Calculated properties

Task: estimate the r2SCAN+D3(BJ)-ATM result for tetragonal ordered Ti0.5Zr0.5C(110) (P4/mmm, #123) (slab thickness = 15.9 Å).
Answer: specific surface energy 1.79 J m⁻²

Task: estimate the Stillinger-Weber (force field) result for monoclinic ordered CdS0.6Se0.4 (Cm, #8).
Answer: cell volume per atom 25.9 A^3/atom

Q: What does optB88-vdW give for trigonal ordered Hf1.5Zr1.5C2N (P321, #150) (remark: doubtful: it includes the strain energy of another functional's geometry)?
A: The formation energy from the elements is -1.26 eV atom⁻¹.

Q: What does TPSS give for In3PAsSb (Imm2)?
A: The theoretical electronic band gap is 0.00 eV.